Computed values

low-cristobalite SiO2(101) (single-silanol coverage: 4.9 nm⁻²), band of the Hf-O stretch of OH bonded to Hf (mixed with the Ti-O stretch of O bonded to C, Hf and Ti; Hf-O stretch of O bonded to Hf and Ti; 2 modes per cell) at the reacting site after the step Hf-O-H* + Ti(OMe)4 → Hf-O-Ti(OMe)3* + MeOH (earlier: HfCl4 binds at O-H and loses Cl as HCl, then H2O replaces the grafted group's Cl with OH, releasing HCl (three times)), slab model with a cell area of 1.6 nm²
functional: r²SCAN+rVV10
remark: the product may have lower forms; less sure, as it couples to atoms that were held
contribution of the assigned motion to the band: 36 %

IrO2 (#136), Si_i diffusion
functional: PBEsol on r²SCAN geometries
remark: not checked against measurements
diffusion barrier along [001]: 0.92 eV
migration barrier in all three dimensions: 1.29 eV
formation energy of the highest transition state for Si migration, referenced to bulk Si: 1.97 eV

Zn_Hf point defect close to the interface of amorphous HfO2 on amorphous InGaZn4O7, 6-coordinated site (all O) in amorphous HfO2, 5.9 Å away from interface 1
functional: TASK
remark: one site in one model; includes a wider rearrangement of the stack; involves a charge at which the stack's own anions bond to each other; not converged with the cell's size; the same calculation in HSE06 missed its lab check
disproportionation energy U_eff for 2 D^q → D^(q+1) + D^(q−1), q = -1: -0.88 eV

amorphous phase of Al2SiO5, reaction Al-O + HCl → Al-Cl + H-O of one molecule with one Al-O bond, at one 1.7 Å bond picked for a low transition state and for a low product, with the attacked Al bonded to 4 O, and the leaving O to 2 Al at an angle of 126° to the bond, in the product
functional: r²SCAN+rVV10
remark: a learned potential made the glass; other bonds change too; the molecule falls apart with no barrier; the attacked bond doesn't fully break
Bader atomic charge Q of the attacked aluminum centre: 2.50 e
atoms-in-molecules (AIM) net charge of the leaving oxygen: -1.52 e
AIM charge on the chlorine atom from the reactant molecule: -0.83 e
Bader effective charge of the H atom that undergoes transfer: 0.67 e

OsSi (#221), free-standing [110] nanowire (d = 0.79 nm), 16 atoms per unit cell, composition Os8Si8
functional: PBEsol on rescaled r²SCAN geometries
largest local magnetic moment on any atom: 0.44 μB
minimum local magnetic moment (negative if antiparallel to the largest): -0.02 μB
summed site magnetic moments Σm_i per 16-atom cell: 2.22 μB

zinc blende GaAs, Sn replacing As (Sn_As), charge 0, spin 1/2, about C1 symmetry, nucleus: Ga with 3 As at 2.43 to 2.45 Å and 1 Sn at 2.65 Å, 2.65 Å from the atom with the most spin
functional: r²SCAN on HSE06 geometries
remark: probably depends on the cell's size; sensitive to the k-mesh
spin density integrated over the atom's Voronoi cell: 0.118 electrons

first transition state in the aqueous cleavage of the Si-O bond of Si(C6H5)(OH)2-OSiH3 (a cluster model of a low-k film or a silane's monolayer) by acid hydrolysis with H3O⁺, 3 further explicit waters, etchant at 1 mol/L, associative path; at this point: Si-O forms and H transfer
functional: B3LYP-D4/C-PCM
Si(central)–O(leaving) bond length: 1.815 angstrom
abs(ν_imag): 491 cm^-1
bond-forming Si–O distance: 2.040 angstrom
angle between the forming bond and the leaving-group bond: 175 degrees

BH3* → BH2* + H* on Mo(321) precovered with 7.2 Br/nm², periodic surface cell of 1.11 square nanometres
functional: RPBE//rev-vdW-DF2
remark: not checked against measurements
reaction energy relative to isolated adsorbed species, without coadsorbate interactions: -0.51 eV

bare (111)-oriented aluminum surface, surface Al atom (bonded to 9 Al, and to Ge of the adsorbate; 0.2 Å above the adsorbate-free surface's top heavy atom) beside the adsorbed product of the step GeH4 → GeH3* + H*, surface coverage 0.91 nm⁻²
functional: PBEsol ΔSCF on r²SCAN+rVV10 geometries
remark: its lab check passed, but had no case like this; the product may have lower forms
Al 2p3/2 BE (vs. E_F, one-point calibration to experiment): 72.77 eV
XPS chemical shift of Al 2p3/2 from the substrate component: 0.12 eV

amorphous indium zinc oxide with an atomic In:Zn ratio of 1:2, Zn atom (neighbours O at 1.90, 1.91 and 1.94 Å; nearest metal In at 2.97 Å; 1.89 Å from the defect) at an O vacancy with one H 2.0 Å away (charge 0; as H on metal; the missing O was bonded to 2 In and 2 Zn; the metals nearest to the vacant site are Zn at 1.9 Å, In at 2.0 Å, In at 2.2 Å, Zn at 3.0 Å and Zn at 3.3 Å)
functional: r²SCAN
remark: a learned potential made the glass; it may ionize in a larger cell; this form is never the stable one in HSE06
l = 0 component of the spin population in the atom's PAW augmentation sphere: 0.014 electrons
p-orbital spin population in the atom's PAW sphere: 0.023 electrons
d component of the site-projected spin magnetisation (PAW sphere): 0.012 electrons

HfSiO4 (I41/amd), Sb on Hf's site, net spin 1 μB at charge 0 and 0 μB at charge -1
functional: r²SCAN
remark: one charge is never the lowest (negative U); such barriers missed their lab check, and real ones can be far lower
electron capture barrier E_b (classical, CCD, initial charge state q = 0): 1.18 eV
electron capture barrier from Marcus theory (initial charge state 0): 1.37 eV
classical hole-capture energy barrier from the crossing of the configuration-coordinate curves, initial charge -1: 0.61 eV
E_b (Marcus), hole capture, q = -1: 0.43 eV

reactant complex of the gas-phase oxidative addition Ir(acac)(cod) + N2H4 → Ir(acac)(NH2)2(cod), singlet; acac: acetylacetonate, cod: 1,5-cyclooctadiene
functional: PBE0-D3(BJ)//ωB97X-D3(BJ)
remark: not checked against measurements
enthalpy change from the free reactants at 298 K: -17.3 kJ/mol

amorphous indium gallium oxide with an atomic In:Ga ratio of 3:1, O atom (bonded to 3 In and 1 Ga at 1.93 to 2.17 Å), defect-free quenched configuration #5
functional: HSE06 on r²SCAN geometries
remark: such values missed their lab check; a learned potential made the glass
electric quadrupole coupling constant C_Q of the O-17 nucleus: -1.64 MHz

GaInZnO4 (#160), Pb replacing Zn (Pb_Zn), ordered approximant, net defect charge +2 e
functional: PBEsol (partly with r²SCAN force constants) + T-matrix
remark: not checked against measurements; the defect's scattering is probably a little low; a charged defect's resonance can depend on the cell's size; the real, disordered material conducts heat much less well
lowest phonon scattering resonance frequency (sharp or broad) from phase-shift analysis: 2.1 THz

m-HfO2, Ni in an interstitial position (Ni_i), spin state with total moment 1 μB for defect charge -1 and 0 μB for defect charge -2
functional: DD-r²SCAN
remark: one charge is never the lowest (negative U); a lower electronic state was found; such values missed their lab check
relaxation energy in charge state -1, from the equilibrium geometry of charge state -2: 1.88 eV
relaxation energy in charge state -2, from the equilibrium geometry of charge state -1: 1.46 eV

amorphous gallium zinc oxide with an atomic Ga:Zn ratio of 2:1, O atom (bonded to 3 Ga; 3.18 Å from the defect) at an O vacancy (charge 0; the missing O was bonded to 2 Ga and 1 Zn; nearest metals Ga at 1.5 Å, Ga at 1.5 Å, Zn at 2.3 Å, Ga at 2.9 Å and Ga at 3.3 Å)
functional: r²SCAN
remark: such values missed their lab check; a learned potential made the glass
electric quadrupole coupling constant C_Q of the O-17 nucleus: 4.92 MHz
asymmetry parameter of the nuclear quadrupole interaction: 0.58

porous organosilica glass (SiCOH) with Me/Si = 2/3 (simulation cell: Si27C18O45H54), reaction Si-CH3 + HBr → Si-Br + CH4 of one molecule with one Si-CH3 bond, lowest-lying among such bonds considered
functional: rev-vdW-DF2 on r²SCAN+rVV10 geometries
remark: barely checked against measurements; the glass is a bond-switching model; probably about 0.2 eV too low, to judge by coupled cluster on molecules
barrier height ΔE‡ relative to the infinitely separated molecule and glass: 1.26 eV

CH3CH(CH3)OH adsorbed on Ir(111) precovered with 1.9 hfac per nm², 1.61 nm² cell, hfac: hexafluoroacetylacetonate
functional: rev-vdW-DF2
q_ads (Bader): 0.21 e
ΔWF on adsorption: -0.43 eV
highest harmonic wavenumber of the adsorbate: 3279 cm^-1

Ti at the coincidence interface of Rh(111) with N-terminated WC-type TaN(0001), one solute atom per 1.00 nm², matched at 16:13 surface cells, rotated by 13.9°, TaN strained by 1.5% and 1.5%
functional: RPBE
remark: the same calculation in r2SCAN missed its lab check; an idealized interface, with no sites tried inside the TaN; the fracture surfaces are metastable
Rice-Wang strengthening energy per solute atom (positive = strengthening, negative = embrittling), solute remaining on the Rh surface: 0.82 eV

interstitial H near the Si3N4/Al0.25Ga0.75N interfaces on both polar faces, Si3N4 side of interface 2 between N-polar Al0.25Ga0.75N(000-1) and amorphous Si3N4, depth 0.1 Å, coordinated by 1 N in the +1 charge state and 1 Si in the -1 state
functional: HSE
remark: one site in one model; this method missed its lab check
+1/-1 trap level above the Al0.25Ga0.75N valence band edge: 3.18 eV
energy from the +1/-1 defect transition level up to the Al0.25Ga0.75N CBM: 0.54 eV
+1/-1 trap level above the valence band edge of amorphous Si3N4: 2.68 eV
(+1/-1) charge transition level below the CBM of amorphous Si3N4: 1.76 eV

ordered Hf0.5Zr0.5O2 (#7), Pt replacing Hf (Pt_Hf), defect with net charge -4 in the polar orthorhombic polymorph, (001) planes occupied alternately by hafnium and zirconium
functional: r²SCAN
net atomic charge from Bader analysis for one O atom 3.1 Å from the center of the defect: -1.27 e
net atomic charge from Bader analysis for one Hf atom 3.2 Å from the center of the defect: 2.55 e
net atomic charge from Bader analysis for one O atom 3.2 Å from the center of the defect: -1.32 e
net atomic charge from Bader analysis for one Zr atom 3.3 Å from the center of the defect: 2.58 e
net atomic charge from Bader analysis for one O atom 3.5 Å from the center of the defect: -1.34 e
net atomic charge from Bader analysis for one O atom 3.6 Å from the center of the defect: -1.34 e

In-Ga-Zn oxide (amorphous, 5:1:6 metal atomic ratio), O atom (bonded to 1 In, 1 Ga and 1 Zn at 1.84 to 2.15 Å), defect-free quenched configuration #5
functional: r²SCAN
remark: such values missed their lab check; a learned potential made the glass
electric quadrupole coupling constant C_Q of the O-17 nucleus: 3.37 MHz
asymmetry parameter of the nuclear quadrupole interaction: 0.67

C-site B complexed with H in the vicinity of the interface between SiO2 and basal-plane 4H-SiC, 3.8 Å deep in 4H-SiC, interface 1, Si-face (0001) 4H-SiC/SiO2
functional: HSE
remark: one site in one model; the passivant doesn't stay bonded at the defect
net spin moment, q = -2: 0.00 μB

the aqueous conversion of [In(C5H8NO2)(H2O)4]²⁺ (octahedral, singlet, ligand bound by 1 amine N and 1 carboxyl O) to [In(C5H9NO2)(OH)(H2O)4]²⁺ (octahedral, singlet, ligand bound by 1 carboxyl O, protonated at amine N), balanced by liquid water; ligand, in any protonation state: L-prolinate
functional: ωB97M-V/SMD//B3LYP-D4 with 12 explicit outer waters and a learned potential's vibrations
remark: not checked against measurements; unsure by about 10 kJ/mol
standard free energy change ΔG° at 25 °C: 4.0 kJ/mol